Simulation summary

Ni/Si-terminated NiSi(010) with one Ni atom 1.6 Å below the surface replaced by Al, cell edges b₀ < a₀ < c₀ by r²SCAN+rVV10 on rescaled rev-vdW-DF2 geometries (remark: the same calculation in rev-vdW-DF2 missed its lab check on pure metals; metastable, as a structure with a displaced host atom lies lower) => substitution energy (Al taken from solid Al, Ni returned to ferromagnetic solid Ni) 1.60 eV, segregation energy (from the like site 5.0 Å deep, negative if this site is favored) -0.51 eV
C in place of one Si atom 5.1 Å below the Si-terminated C49-TiSi2(021) surface, axes a < c < b by BEEF-vdW on rescaled rev-vdW-DF2 geometries (remark: the same calculation in rev-vdW-DF2 missed its lab check on pure metals; the real surface would probably be partly covered by its own adatoms) => substitution energy (C taken from gaseous CH4 minus 2 H2, Si returned to solid Si) 4.22 eV
Ga in place of one Mo atom 2.4 Å below the Si-terminated hexagonal MoSi2(10-11) surface by RPBE on rescaled rev-vdW-DF2 geometries (remark: the same calculation in rev-vdW-DF2 missed its lab check on pure metals; metastable, as a structure with a displaced host atom lies lower) => substitution energy (Ga taken from gaseous GaH3 minus 3/2 H2, Mo returned to solid Mo) 1.93 eV, segregation energy (from the like site 4.6 Å deep, negative if this site is favored) -0.75 eV
Ru in place of one Al atom in the top plane of the Al/Ir-terminated IrAl(110) surface by rev-vdW-DF2 (remark: this method missed its lab check on pure metals) => substitution energy (Ru taken from solid Ru, Al returned to solid Al) 3.31 eV, segregation energy (from the like site 4.4 Å deep, negative if this site is favored) -0.77 eV
Zn on Ti's site in amorphous TiN, mean over sites by PBEsol on r²SCAN geometries (remark: not checked against measurements; a learned potential made the glass) => substitution energy (against bulk Zn and bulk Ti) 3.27 eV
Cl_Mo defect 1.5 Å beneath the Si-terminated (110) surface of Mo3Si, off-site relaxation of Cl by RPBE on rescaled rev-vdW-DF2 geometries (remark: the same calculation in rev-vdW-DF2 missed its lab check on pure metals; metastable, as the impurity lies lower away from the site) => substitution energy (Cl taken from gaseous HCl minus ½ H2, Mo returned to solid Mo) 2.64 eV, segregation energy (from the like site 4.1 Å deep, negative if this site is favored) -2.19 eV
one antimony atom incorporated on the silicon sublattice in the outermost plane of the silicon-terminated (011) face of IrSi, cell edges b₀ < a₀ < c₀ by r²SCAN+rVV10 on rescaled rev-vdW-DF2 geometries (remark: the same calculation in rev-vdW-DF2 missed its lab check on pure metals) => substitution energy (Sb taken from gaseous SbH3 minus 3/2 H2, Si returned to solid Si) -1.64 eV
single ruthenium solute atom on a substitutional site 1.8 Å below the (100) surface of iridium by rev-vdW-DF2 (remark: this method missed its lab check on pure metals; the real surface reconstructs, unlike this one) => substitution energy (Ru taken from solid Ru, Ir returned to solid Ir) -0.22 eV, segregation energy (from the like site 3.8 Å deep, negative if this site is favored) -0.11 eV
Ta_Ni in NiAl(110) (Al/Ni-terminated, site depth 0.2 Å) by rev-vdW-DF2 (remark: this method missed its lab check on pure metals) => substitution energy (Ta taken from solid Ta, Ni returned to ferromagnetic solid Ni) 2.12 eV, segregation energy (from the like site 4.2 Å deep, negative if this site is favored) -0.49 eV
single silicon solute atom on a substitutional site 4.1 Å below the (111) surface of copper by rev-vdW-DF2 (remark: this method missed its lab check on pure metals) => substitution energy (Si taken from solid Si, Cu returned to solid Cu) -0.25 eV
C_Ta defect 4.2 Å beneath the Si-terminated (10-12) surface of TaSi2, off-site relaxation of C by BEEF-vdW on rescaled rev-vdW-DF2 geometries (remark: the same calculation in rev-vdW-DF2 missed its lab check on pure metals; a host atom moved far off its site; metastable, as the impurity lies lower away from the site) => substitution energy (C taken from gaseous CH4 minus 2 H2, Ta returned to solid Ta) 6.67 eV
substitutional Mg on one Al site 4.0 Å below the Al-terminated Al3Ta(110) surface by RPBE on rescaled rev-vdW-DF2 geometries (remark: the same calculation in rev-vdW-DF2 missed its lab check on pure metals) => substitution energy (Mg taken from solid Mg, Al returned to solid Al) 0.95 eV